First-principles data

When C in place of Si close to the boundary between the SiO2 film and the 4H-SiC(1-100) substrate (1.3 Å from interface 2 inside the 4H-SiC, coordinated by 3 C and 1 O) is calculated with DFT-HSE06 (remark: one site in one model; one charge is only metastable; includes a wider rearrangement of the stack; its rebonding leaves an atom further out short of a bond; this method missed its lab check), the transition level above valence band of 4H-SiC (+2/+1) is -1.03 eV, the transition level below conduction band of 4H-SiC (+2/+1) is 4.17 eV, the transition level above valence band of amorphous SiO2 (+2/+1) is 1.46 eV and the transition level below conduction band of amorphous SiO2 (+2/+1) is 6.01 eV.